Calculated properties

Calculations on BaLuF5 [P4/nbm] with HSE06 yield a theoretical band gap of 8.69 eV.

With r²SCAN, we obtain for CsPdRuF6 [No. 74] a theoretical band gap of 0.52 eV.

With PBE, we obtain for CsBaIr [No. 62] a theoretical band gap of 0.77 eV.

With r²SCANh, we obtain for Ac2TiO2N2 [I4/mmm] a theoretical band gap of 1.41 eV.